First-principles data

When a (010) surface slab of MgCdS2 (around 13 angstroms thick, outermost magnesium swapped out for zinc) is calculated with HISS, the electron affinity (EA) is 4.5 eV.

When the (110) surface of zinc oxide (ZnO) (I4cm, no. 108) (thickness t = 13.5 Å) is calculated with r2SCAN+rVV10, the electron affinity (EA) is 4.5 eV. When ZnO (P63mc) is measured, the electron affinity is 4.3 eV.

When the (001) surface of GdMnO3 (Pnma) (10.6 Å film) is calculated with HSE12 (remark: not the ground state), the electron affinity (EA) is 3.4 eV.

When the (110) surface of MgScRhPd (F-43m, no. 216) (thickness t = 4.5 Å) is calculated with r2SCAN+SOC, the workfunction is 3.9 eV.

When Mg9AgIn2 (P4/mmm) is calculated with mBEEF, the DOS within ~0.4 eV of EF is 0.401 states/eV per atom.

We ran DFT-r2SCAN on a neutral vacancy on the calcium sublattice in Ca2Pd2Cu (Immm, no. 71) (30-site supercell, all Δμ = 0 relative to the elemental phases) and found that its formation energy is 2.5 eV.

We ran DFT-HSE06 on a neutral vacancy on the oxygen sublattice (next to 1 Ge) in La2GeMoO8 (I-4, no. 82) (24-atom simulation cell) and found that its calculated largest Eg near the Fermi energy is 1.863 eV and its calculated ε(lowest unoccupied) − ε(highest occupied) is 1.863 eV.

We ran DFT (LDA) on neutral silicon on the rhodium site (next to 6 Rh, 2 Si and 4 Ti) in Ti2Rh5Si (Pbam, no. 55) (32-atom simulation cell) and found that its DOS within ~0.4 eV of EF is 0.411 states/eV per atom.

We ran DFT-PBEsol on the (11-20) surface of NaRhSe2 (R-3m, no. 166) (thickness t = 7.6 Å) and found that its electron affinity (EA) is 4.2 eV.

We ran DFT-PBEsol on KGeVCl6 (P312, no. 149) and found that its magnetization M is 0.2 μ_B/atom.

When CaSn2O5 (Cmcm, no. 63) is calculated with DFT-PBEsol, the calculated largest Eg near the Fermi energy is 1.684 eV and the calculated ε(lowest unoccupied) − ε(highest occupied) is 1.684 eV.

When a chlorine-for-oxygen substitution (site 2 of 5) in MgZn4O5 (R3m, no. 160) (substitution level 1/20) is calculated with DFT-r2SCAN, the length of lattice vector a is 3.261 Å, the lattice constant c is 39.99 Å, the average distance from the impurity site to the 4 nearest atoms is 2.364 Å and the relative change in volume per atom is 3.471 %.

We ran DFT-r2SCAN on an iron-for-nickel substitution in YNi4In (F-43m, no. 216) (substitution level 1/16) and found that its length of lattice vector a is 7.012 Å, its average distance from the impurity site to the 6 nearest atoms is 2.439 Å and its relative change in volume per atom is 0.979 %.

We ran DFT-r2SCAN on the (110) surface of ScV2 (I4/mmm, no. 139) (thickness t = 4.5 Å) and found that its DOS within ~0.2 eV of EF is 1.632 states/eV per atom.

When the (100) surface of AgPb2ClBr4 (C2/m, no. 12) (thickness t = 5.9 Å) is calculated with HSE12, the calculated band gap is 3.4 eV.

When Sc4ZrCu5 (P4/mmm, no. 123) is calculated with DFT-r2SCAN, the DOS within ~0.2 eV of EF is 0.789 states/eV per atom.